According to SCAN+rVV10, ZrSe3 (space group P21/m) (+1.5% biaxial strain in the (001) plane) has an energy relative to the unstrained cell of 3.663 meV/atom and a mean in-plane stress, positive in tension of 1.745 GPa.